Calculated properties

According to r2SCAN, W3Pd2Si4 (space group C2/m) has a ⟨d⟩ from the Pd site to its 14 NNs of 2.839 angstrom.